Calculations on Fr2NaAcI6 (Fm-3m) with HSE06 yield a calculated minimum direct energy gap of 4.51 eV, a calculated E<sub>g</sub> (with SOC) of 4.28 eV and a calculated direct gap E<sub>g</sub>,dir with spin-orbit coupling included of 4.28 eV.

Calculations on BaYFe<sub>2</sub>O<sub>5</sub> (P4/mmm) with r2SCAN+U yield a shear modulus of elasticity of 79.9 GPa, an elastic modulus of 203 GPa, a Poisson's ratio (μ) of 0.27, a theoretical density of 6.02 g/cm^3, a B of 142 GPa and an A<sub>U</sub> of 0.64.